Computed values

* substitutional Ga at the Ni site 1.4 Å below the Al-terminated NiAl(100) surface: RPBE on rescaled rev-vdW-DF2 geometries (remark: the same calculation in rev-vdW-DF2 missed its lab check on pure metals; run without spin, though it may be magnetic; metastable, as the impurity lies over 1 eV lower away from the site; reference state: run without spin, though it may be magnetic) segregation energy relative to the equivalent site 4.3 Å below the surface (negative if this site is favored) -0.16 eV